{"compound": "triclinic Li2Ba7Cd2P12O40", "space_group": "P-1, no. 2", "method": "GW (G₀W₀@r²SCAN)", "calculated E_gap [eV]": 6.81}
{"compound": "hexagonal NaCaLuH6", "space_group": "P-6, no. 174", "method": "HSE06 hybrid DFT", "calculated smallest direct gap [eV]": 4.796, "direction-averaged hole mass mh (harmonic mean) [m_0]": 1.384}
{"compound": "cubic Ca3GeO5", "space_group": "P-43m, no. 215", "system": "in the Sr3GeO5 lattice", "method": "AM05", "electron effective mass m* [m_0]": 0.40}
{"compound": "cubic NiNb", "space_group": "Pm-3m, no. 221", "method": "HSE06 hybrid DFT", "E_form [eV per atom]": 0.09, "measured": "NiNb (phase not stated): formation enthalpy -45.2 kJ/mol"}
{"compound": "triclinic Ba8Cd3Cu3Zn2", "space_group": "P1, no. 1", "method": "HSEsol", "mean density of states in a window of roughly ±0.4 eV centred on EF [states/eV per atom]": 0.778}
{"compound": "rhombohedral Fe2NiB3", "space_group": "R32, no. 155", "method": "DFT (PBEsol)", "volume [Å³ per atom]": 8.2}
{"compound": "Na2Mg2AsP", "space_group": "P-4m2", "method": "DFT (PBEsol)", "electron effective mass m* [m_0]": 0.11}
{"compound": "tetragonal PdN2F14", "space_group": "I4/m, no. 87", "system": "(001)-plane biaxial strain: +4.5%, cell clamped out of plane", "method": "HSE06+D3", "average distance from each atom to its closest neighbor [Å]": 1.560, "smallest first-neighbour distance of palladium [Å]": 1.910, "maximum first-shell bond length around palladium [Å]": 1.917}
{"compound": "Ni3Sn4", "space_group": "C2/m", "system": "+3% shear strain between [001] and [010]", "method": "PET-OMAD-S (machine-learned potential)", "strain-induced change in total energy [meV atom⁻¹]": 2.628, "shearing stress [GPa]": 1.592}
{"compound": "vacancy-ordered double perovskite cesium platinum iodide", "system": "(111) biaxial strain, ε = -0.75%", "method": "optB88-vdW", "strain-induced change in total energy [meV atom⁻¹]": 0.635, "avg. in-plane stress (+ = tension) [GPa]": -0.328}
{"compound": "orthorhombic carbon disulfide", "space_group": "Pbcn, no. 60", "system": "at a pressure of 6 GPa", "method": "r²SCAN+D3(BJ)", "direction-averaged hole mass mh (harmonic mean) [m_0]": 0.630}
{"compound": "orthorhombic ordered Mg0.5Hg0.5SiAs2", "space_group": "Ama2, no. 40", "method": "PET-OMAD-S (machine-learned potential)", "volume [Å³ per atom]": 23.9}